reaction Ir(cod)(Cp)* → Ir(cyclo[CCHCHCHCH])(cod)* + H* on Ir(211) precovered with 7.7 NH per nm², 1.82 nm² cell, cod: 1,5-cyclooctadiene | harmonic transition-state theory on r2SCAN+rVV10//rev-vdW-DF2 (remark: the same calculation in rev-vdW-DF2 missed its lab check on clean surfaces' barriers; an adsorbate's ring lies on the surface, and has nearly left its metal; may be too fast, as any rise to the separated fragments isn't counted) | base-10 logarithm of the forward reaction rate constant in s⁻¹ at 200 °C: 2.5 | base-10 logarithm of the forward reaction rate constant in s⁻¹ at 300 °C: 4.5 | base-10 logarithm of the forward reaction rate constant in s⁻¹ at 400 °C: 5.9
Al(CH₃)₂Cl(ads) → Al(CH₃)Cl(ads) + CH₃(ads) on the Al-terminated (110) surface of Al₃Ti at a CH₃CH(CH₃)O precoverage of 3.6 nm⁻², 1.4 nm² cell | harmonic transition-state theory on RPBE//rev-vdW-DF2 (remark: the layer rearranges into a higher form than its reference, and a lower one may exist; an adsorbed state may be short-lived; no saddle, and the path may rise further; may be too fast, as any rise to the separated fragments isn't counted; the reactant is unbound in this method, so this means little) | base-10 logarithm of the forward reaction rate constant in s⁻¹ at 200 °C: 2.4 | base-10 logarithm of the forward reaction rate constant in s⁻¹ at 300 °C: 4.0 | base-10 logarithm of the forward reaction rate constant in s⁻¹ at 400 °C: 5.1
step Al(hfac)(CH₃)₂* → Al(CH₃)₂* + hfac* on the Cu(111) surface, hfac: hexafluoroacetylacetonate | harmonic transition-state theory on RPBE//rev-vdW-DF2 (remark: only an estimate, as no saddle converged; the reactant is unbound in this method, so this means little) | base-10 logarithm of the forward reaction rate constant in s⁻¹ at 200 °C: -18.9 | base-10 logarithm of the forward reaction rate constant in s⁻¹ at 300 °C: -13.5 | base-10 logarithm of the forward reaction rate constant in s⁻¹ at 400 °C: -9.6
decomposition of adsorbed SiF₂(CH₃)₂ to adsorbed SiF₂CH₃ and adsorbed CH₃ on the Pt(111) surface | harmonic transition-state theory on r2SCAN+rVV10//rev-vdW-DF2 (remark: the same calculation in rev-vdW-DF2 missed its lab check on barriers) | base-10 logarithm of the forward reaction rate constant in s⁻¹ at 200 °C: 1.0 | base-10 logarithm of the forward reaction rate constant in s⁻¹ at 300 °C: 2.8 | base-10 logarithm of the forward reaction rate constant in s⁻¹ at 400 °C: 4.0 | log10 of the site-normalized backward rate constant in s⁻¹ at unit coverages, 300 °C: -6.5 | log10 γ at 300 °C, γ = reaction probability per gas-surface collision: -8.4
elementary step AlH(CH₃)₂* → Al(CH₃)₂* + H* on Al₃Sc(111) (Al/Sc termination, Sc precoverage 10.3 nm⁻²), 1.16 nm² cell | harmonic transition-state theory on optB88-vdW//rev-vdW-DF2 (remark: the same calculation in rev-vdW-DF2 missed its lab check on clean surfaces' barriers; the program warned about an electronic state; it may split as it lands) | base-10 logarithm of the forward reaction rate constant in s⁻¹ at 200 °C: 12.7 | base-10 logarithm of the forward reaction rate constant in s⁻¹ at 300 °C: 12.8 | base-10 logarithm of the forward reaction rate constant in s⁻¹ at 400 °C: 13.0
loss of one H atom from adsorbed CH₂CHCH to the Rh(100) surface, leaving CHCHCH* and H* | harmonic transition-state theory on rev-vdW-DF2 (remark: this method missed its lab check on barriers) | base-10 logarithm of the forward reaction rate constant in s⁻¹ at 200 °C: 11.1 | base-10 logarithm of the forward reaction rate constant in s⁻¹ at 300 °C: 11.5 | base-10 logarithm of the forward reaction rate constant in s⁻¹ at 400 °C: 11.7 | log10 of the site-normalized backward rate constant in s⁻¹ at unit coverages, 300 °C: 8.3
CH₂NH* dissociation to CH₂N* + H* on the RuAl(110) surface exposing both Al and Ru | harmonic transition-state theory on RPBE//rev-vdW-DF2 | base-10 logarithm of the forward reaction rate constant in s⁻¹ at 200 °C: 7.0 | base-10 logarithm of the forward reaction rate constant in s⁻¹ at 300 °C: 8.1 | base-10 logarithm of the forward reaction rate constant in s⁻¹ at 400 °C: 8.9 | log10 of the site-normalized backward rate constant in s⁻¹ at unit coverages, 300 °C: 2.6 | log10 γ at 300 °C, γ = reaction probability per gas-surface collision: -0.8
the reaction CH3CH2I* → C2H5* + I* on Mo(110) precovered with 5.3 I per nm², 1.12 nm² cell | harmonic transition-state theory on RPBE//rev-vdW-DF2 (remark: the reactant is unbound in this method, so this means little) | base-10 logarithm of the forward reaction rate constant in s⁻¹ at 200 °C: 3.0 | base-10 logarithm of the forward reaction rate constant in s⁻¹ at 300 °C: 4.7 | base-10 logarithm of the forward reaction rate constant in s⁻¹ at 400 °C: 5.9
reaction Ti(N(CH3)2)2Cl2* → Ti(CH3NCH2)(N(CH3)2)Cl2* + H* on Si-terminated C49-TiSi2(021) (axes a < c < b) | harmonic transition-state theory on rev-vdW-DF2 (remark: this method missed its lab check on barriers; the barrier may be too low, as DFT didn't follow the whole path) | base-10 logarithm of the forward reaction rate constant in s⁻¹ at 200 °C: 5.9 | base-10 logarithm of the forward reaction rate constant in s⁻¹ at 300 °C: 7.1 | base-10 logarithm of the forward reaction rate constant in s⁻¹ at 400 °C: 7.9 | log10 of the site-normalized backward rate constant in s⁻¹ at unit coverages, 300 °C: 4.2 | log10 γ at 300 °C, γ = reaction probability per gas-surface collision: -0.2
reaction Al(CH3CH(CH2)CH3)3I* + Cu* → Al(CH3CH(CH2)CH3)2I* + Cu(CH3CH(CH2)CH3)* on Al/Cu-terminated η2-CuAl(001) (axes b < c < a) | harmonic transition-state theory on r2SCAN+rVV10//rev-vdW-DF2 (remark: the same calculation in rev-vdW-DF2 missed its lab check on barriers; DFT didn't follow the whole path) | log10 of the forward rate constant in site⁻¹ s⁻¹ at 200 °C and unit coverages: 8.8 | log10 of the forward rate constant in site⁻¹ s⁻¹ at 300 °C and unit coverages: 9.5 | log10 of the forward rate constant in site⁻¹ s⁻¹ at 400 °C and unit coverages: 9.9 | log10 of the site-normalized backward rate constant in s⁻¹ at unit coverages, 300 °C: -1.0
reaction Ru(cymene)(tmm)* + O* → Ru(cyclo[C(CH(CH3)2)CHCHC(CH2)CHCH])(tmm)* + OH* on Ru(0001) precovered with 7.5 O per nm², 1.59 nm² cell, cymene: p-cymene, tmm: trimethylenemethane | harmonic transition-state theory on RPBE//rev-vdW-DF2 (remark: may be too fast, as any rise to the separated fragments isn't counted) | log10 of the forward rate constant in site⁻¹ s⁻¹ at 200 °C and unit coverages: -4.8 | log10 of the forward rate constant in site⁻¹ s⁻¹ at 300 °C and unit coverages: -1.9 | log10 of the forward rate constant in site⁻¹ s⁻¹ at 400 °C and unit coverages: 0.1
elementary step Mo(NH)I₃* → MoNI₃* + H* on β-Mo₂N(001) (Mo/N termination) | harmonic transition-state theory on rev-vdW-DF2 (remark: this method missed its lab check on barriers; the program warned about an electronic state; further bonds break past the saddle) | base-10 logarithm of the forward reaction rate constant in s⁻¹ at 200 °C: 3.8 | base-10 logarithm of the forward reaction rate constant in s⁻¹ at 300 °C: 5.5 | base-10 logarithm of the forward reaction rate constant in s⁻¹ at 400 °C: 6.6 | log10 of the site-normalized backward rate constant in s⁻¹ at unit coverages, 300 °C: 1.9